Calculated properties

At the r²SCAN+rVV10 level, bare anatase TiO<sub>2</sub>(001) after fluorine-for-oxygen substitution (5.5 O nm⁻² replaced, F:O exchange ratio 2:1) (cell area 1.28 nm²) (remark: from a provisional projection; the starting surface has a lower form) shows a mean F-Ti ICOHP (added F bonded to 1 Ti) of -6.54 eV and a mean F-Ti bond order ICOBI (added F bonded to 1 Ti) of 0.98.